Calculated properties

With r²SCAN, we obtain for ThNCl [P4/nmm] a computed direct band gap of 3.168 eV.
Calculations on the (110) facet of La1 Te4 Tl5 [#12] (thickness t = 8.9 Å) with HSE12 yield a computed direct band gap of 1.958 eV.